Calculated properties

Within r²SCAN+rVV10+SOC, Ga<sub>2</sub>Pd<sub>5</sub>YLa (P4/mmm) is found to have an average DOS within approximately ±0.4 eV of the Fermi level of 0.474 states/eV per atom.
Nb<sub>14</sub>B<sub>13</sub>S (C2) was studied in vdW-DF-cx, where its average DOS within approximately ±0.4 eV of the Fermi level equals 0.325 states/eV per atom.
TiWO<sub>4</sub> (P2<sub>1</sub>) was studied in PBEsol, where its average DOS within approximately ±0.4 eV of the Fermi level equals 0.390 states/eV per atom.
Within r²SCAN+rVV10, CoIr<sub>2</sub>Nb (P4/mmm) is found to have an average DOS within approximately ±0.4 eV of the Fermi level of 0.519 states/eV per atom.
A neutral Cu vacancy (site 3 of 3) in Ba2Cu4GeSb3 (P-4m2) (30-atom cell) was studied in HSE12, where its average DOS within approximately ±0.4 eV of the Fermi level equals 0.281 states/eV per atom.
A neutral yttrium antisite on the iron site in Fe<sub>4</sub>Y<sub>3</sub>Si<sub>4</sub> (I-43m) (33-site supercell) was studied in HSE06, where its average DOS within approximately ±0.4 eV of the Fermi level equals 0.392 states/eV per atom.
yttrium platinum borocarbide (I4/mmm) was studied in PBEsol, where its average DOS within approximately ±0.4 eV of the Fermi level equals 0.313 states/eV per atom.
Ga<sub>9</sub>In<sub>2</sub>Mg (P4/mmm) was studied in r2SCAN, where its average DOS within approximately ±0.4 eV of the Fermi level equals 0.348 states/eV per atom.
A neutral boron vacancy defect (site 4 of 6) in NiCoFeB<sub>3</sub> (Cm) (36-site supercell) was studied in r2SCAN (remark: doubtful), where its average DOS within approximately ±0.4 eV of the Fermi level equals 0.441 states/eV per atom, its spin polarization around the Fermi energy equals -10.50 %, its M<sub>tot</sub> per cell equals 8.657 Bohr magnetons and its maximum local spin moment equals 1.625 Bohr magnetons.
A neutral nitrogen interstitial defect in shandite-type Tl<sub>2</sub>Pd<sub>3</sub>S<sub>2</sub> (28-site supercell) was studied in PBEsol, where its average DOS within approximately ±0.4 eV of the Fermi level equals 0.475 states/eV per atom.
Within HISS, Pb substituting for As (4-fold site) in Ca2Cu4GeAs3 (C222) (1 in 9) is found to have an average DOS within approximately ±0.4 eV of the Fermi level of 0.188 states/eV per atom.
A silicon-on-carbon substitution (site 3 of 3) in Cr<sub>2</sub>Ti<sub>4</sub>C<sub>3</sub>N<sub>3</sub> (P3m1) (on 1 of 12 sublattice sites) was studied in PBEsol, where its average DOS within approximately ±0.4 eV of the Fermi level equals 0.354 states/eV per atom, its spin polarization around the Fermi energy equals -5.80 %, its M<sub>tot</sub> per cell equals 9.776 Bohr magnetons and its maximum local spin moment equals 2.016 Bohr magnetons.
A germanium-on-gallium substitution in GaRu<sub>2</sub>Y<sub>5</sub> (Fmmm) (on 1 of 4 sublattice sites) was studied in r2SCAN, where its average DOS within approximately ±0.4 eV of the Fermi level equals 0.736 states/eV per atom.
Ru<sub>4</sub>VSi<sub>3</sub> (P4/mmm) was studied in BEEF-vdW, where its average DOS within approximately ±0.4 eV of the Fermi level equals 0.508 states/eV per atom, its spin polarization around the Fermi energy equals 56.76 % and its maximum local spin moment equals 0.947 Bohr magnetons.
Within HSE06, Sb substituting for Si in Nb4SiC2 (Cmcm) (1 in 6) is found to have an average DOS within approximately ±0.4 eV of the Fermi level of 0.332 states/eV per atom.
Within TM, a neutral carbon vacancy defect (site 2 of 3) in V<sub>2</sub>Zr<sub>4</sub>C<sub>3</sub>N<sub>3</sub> (P3m1) (36-site supercell) (remark: doubtful) is found to have an average DOS within approximately ±0.4 eV of the Fermi level of 0.439 states/eV per atom, a spin polarization around the Fermi energy of 25.83 %, a M<sub>tot</sub> per cell of 5.405 Bohr magnetons and a maximum local spin moment of 1.500 Bohr magnetons.